DFT results

r2SCAN gives tetragonal lanthanum lutetium indium oxide (LaLuIn2O6) [I-42m] an average electron effective mass of 0.34 m_0.
PBEsol gives a nanosheet of ScSbSeTe2 (remark: doubtful) an average electron effective mass of 0.33 m_0.
PBE+D3(BJ) gives Hf4ZrSe10 [P-3m1] (+1.2% biaxial strain in the (0001) plane) (remark: doubtful: the gap is so narrow that the bands may be inverted) an average electron effective mass of 0.49 m_0.
PBEsol predicts that ZrTiO4 [Pmn21] (+2% biaxial strain in the (001) plane, other dimensions held) has an average electron effective mass of 0.97 m_0.